Simulation summary

gaseous IrCp(NMe3), name: (cyclopentadienyl)(trimethylamine)iridium by binary-encounter-Bethe (BEB) theory on G0W0 levels//ωB97X-D3(BJ) (remark: not checked against measurements) => total electron-impact ionization cross section at 50 eV 34.5 Å², total electron-impact ionization cross section at 70 eV 35.5 Å², total electron-impact ionization cross section at 100 eV 33.9 Å², total electron-impact ionization cross section at 200 eV 26.4 Å², total electron-impact ionization cross section at 500 eV 15.3 Å², total electron-impact ionization cross section at 1000 eV 9.21 Å²
gaseous GaEt2, name: diethylgallium by binary-encounter-Bethe (BEB) theory on G0W0 levels//ωB97X-D3(BJ) (remark: not checked against measurements) => total electron-impact ionization cross section at 50 eV 15.5 Å², total electron-impact ionization cross section at 70 eV 16.1 Å², total electron-impact ionization cross section at 100 eV 15.5 Å², total electron-impact ionization cross section at 200 eV 12.3 Å², total electron-impact ionization cross section at 500 eV 7.36 Å², total electron-impact ionization cross section at 1000 eV 4.55 Å²
gaseous ReMe, name: methylrhenium by binary-encounter-Bethe (BEB) theory on G0W0 levels//ωB97X-D3(BJ) (remark: not checked against measurements) => total electron-impact ionization cross section at 50 eV 10.8 Å², total electron-impact ionization cross section at 70 eV 10.9 Å², total electron-impact ionization cross section at 100 eV 10.2 Å², total electron-impact ionization cross section at 200 eV 7.79 Å², total electron-impact ionization cross section at 500 eV 4.47 Å², total electron-impact ionization cross section at 1000 eV 2.69 Å²
gaseous SnH2(py), name: dihydrido(pyridine)tin by binary-encounter-Bethe (BEB) theory on G0W0 levels//ωB97X-D3(BJ) (remark: not checked against measurements) => total electron-impact ionization cross section at 50 eV 18.5 Å², total electron-impact ionization cross section at 70 eV 18.8 Å², total electron-impact ionization cross section at 100 eV 17.8 Å², total electron-impact ionization cross section at 200 eV 13.6 Å², total electron-impact ionization cross section at 500 eV 7.80 Å², total electron-impact ionization cross section at 1000 eV 4.69 Å²
gaseous BCl2(OH2), name: aquadichloroboron by binary-encounter-Bethe (BEB) theory on G0W0 levels//ωB97X-D3(BJ) (remark: not checked against measurements) => total electron-impact ionization cross section at 50 eV 11.2 Å², total electron-impact ionization cross section at 70 eV 11.7 Å², total electron-impact ionization cross section at 100 eV 11.2 Å², total electron-impact ionization cross section at 200 eV 8.72 Å², total electron-impact ionization cross section at 500 eV 5.05 Å², total electron-impact ionization cross section at 1000 eV 3.04 Å²
gaseous GeH2(thf), name: dihydrido(tetrahydrofuran)germanium by binary-encounter-Bethe (BEB) theory on G0W0 levels//ωB97X-D3(BJ) (remark: not checked against measurements) => total electron-impact ionization cross section at 50 eV 16.9 Å², total electron-impact ionization cross section at 70 eV 17.5 Å², total electron-impact ionization cross section at 100 eV 16.7 Å², total electron-impact ionization cross section at 200 eV 13.0 Å², total electron-impact ionization cross section at 500 eV 7.51 Å², total electron-impact ionization cross section at 1000 eV 4.52 Å²
gaseous B(OH2), name: aquaboron by binary-encounter-Bethe (BEB) theory on G0W0 levels//ωB97X-D3(BJ) (remark: not checked against measurements) => total electron-impact ionization cross section at 50 eV 5.46 Å², total electron-impact ionization cross section at 70 eV 5.54 Å², total electron-impact ionization cross section at 100 eV 5.24 Å², total electron-impact ionization cross section at 200 eV 4.06 Å², total electron-impact ionization cross section at 500 eV 2.36 Å², total electron-impact ionization cross section at 1000 eV 1.43 Å²
gaseous Pt(PMe3), name: (trimethylphosphine)platinum by binary-encounter-Bethe (BEB) theory on G0W0 levels//ωB97X-D3(BJ) (remark: not checked against measurements) => total electron-impact ionization cross section at 50 eV 23.4 Å², total electron-impact ionization cross section at 70 eV 23.9 Å², total electron-impact ionization cross section at 100 eV 22.8 Å², total electron-impact ionization cross section at 200 eV 17.6 Å², total electron-impact ionization cross section at 500 eV 10.2 Å², total electron-impact ionization cross section at 1000 eV 6.11 Å²
gaseous Ta(NMe2)5, name: pentakis(dimethylamido)tantalum (PDMAT) by binary-encounter-Bethe (BEB) theory on G0W0 levels//ωB97X-D3(BJ) (remark: not checked against measurements) => total electron-impact ionization cross section at 50 eV 48.8 Å², total electron-impact ionization cross section at 70 eV 51.2 Å², total electron-impact ionization cross section at 100 eV 49.5 Å², total electron-impact ionization cross section at 200 eV 38.9 Å², total electron-impact ionization cross section at 500 eV 22.7 Å², total electron-impact ionization cross section at 1000 eV 13.7 Å²
gaseous GaMe2(iPr-amd), name: (N,N'-diisopropylacetamidinato)dimethylgallium by binary-encounter-Bethe (BEB) theory on G0W0 levels//ωB97X-D3(BJ) (remark: not checked against measurements) => total electron-impact ionization cross section at 50 eV 34.9 Å², total electron-impact ionization cross section at 70 eV 36.9 Å², total electron-impact ionization cross section at 100 eV 35.9 Å², total electron-impact ionization cross section at 200 eV 28.7 Å², total electron-impact ionization cross section at 500 eV 17.0 Å², total electron-impact ionization cross section at 1000 eV 10.4 Å²
gaseous SiH2(thf), name: dihydrido(tetrahydrofuran)silicon by binary-encounter-Bethe (BEB) theory on G0W0 levels//ωB97X-D3(BJ) (remark: not checked against measurements) => total electron-impact ionization cross section at 50 eV 16.7 Å², total electron-impact ionization cross section at 70 eV 17.3 Å², total electron-impact ionization cross section at 100 eV 16.6 Å², total electron-impact ionization cross section at 200 eV 12.9 Å², total electron-impact ionization cross section at 500 eV 7.44 Å², total electron-impact ionization cross section at 1000 eV 4.49 Å²
gaseous Mn(MeCp), name: (methylcyclopentadienyl)manganese by binary-encounter-Bethe (BEB) theory on G0W0 levels//ωB97X-D3(BJ) (remark: not checked against measurements) => total electron-impact ionization cross section at 50 eV 18.0 Å², total electron-impact ionization cross section at 70 eV 18.8 Å², total electron-impact ionization cross section at 100 eV 18.3 Å², total electron-impact ionization cross section at 200 eV 14.7 Å², total electron-impact ionization cross section at 500 eV 8.77 Å², total electron-impact ionization cross section at 1000 eV 5.37 Å²
gaseous ZrCpMe, name: (cyclopentadienyl)(methyl)zirconium by binary-encounter-Bethe (BEB) theory on G0W0 levels//ωB97X-D3(BJ) (remark: not checked against measurements) => total electron-impact ionization cross section at 50 eV 21.7 Å², total electron-impact ionization cross section at 70 eV 22.2 Å², total electron-impact ionization cross section at 100 eV 21.1 Å², total electron-impact ionization cross section at 200 eV 16.3 Å², total electron-impact ionization cross section at 500 eV 9.34 Å², total electron-impact ionization cross section at 1000 eV 5.62 Å²
gaseous Co(CO)(NO), name: carbonyl(nitrosyl)cobalt by binary-encounter-Bethe (BEB) theory on G0W0 levels//ωB97X-D3(BJ) (remark: not checked against measurements; spin-contaminated) => total electron-impact ionization cross section at 50 eV 9.15 Å², total electron-impact ionization cross section at 70 eV 10.2 Å², total electron-impact ionization cross section at 100 eV 10.6 Å², total electron-impact ionization cross section at 200 eV 9.51 Å², total electron-impact ionization cross section at 500 eV 6.29 Å², total electron-impact ionization cross section at 1000 eV 4.03 Å²
gaseous W(CO)5(NCMe), name: (acetonitrile)pentacarbonyltungsten by binary-encounter-Bethe (BEB) theory on G0W0 levels//ωB97X-D3(BJ) (remark: not checked against measurements) => total electron-impact ionization cross section at 50 eV 26.7 Å², total electron-impact ionization cross section at 70 eV 28.8 Å², total electron-impact ionization cross section at 100 eV 28.6 Å², total electron-impact ionization cross section at 200 eV 23.6 Å², total electron-impact ionization cross section at 500 eV 14.3 Å², total electron-impact ionization cross section at 1000 eV 8.79 Å²
gaseous AlH(NH3), name: amminehydridoaluminium by binary-encounter-Bethe (BEB) theory on G0W0 levels//ωB97X-D3(BJ) (remark: not checked against measurements) => total electron-impact ionization cross section at 50 eV 8.52 Å², total electron-impact ionization cross section at 70 eV 8.25 Å², total electron-impact ionization cross section at 100 eV 7.48 Å², total electron-impact ionization cross section at 200 eV 5.44 Å², total electron-impact ionization cross section at 500 eV 3.00 Å², total electron-impact ionization cross section at 1000 eV 1.78 Å²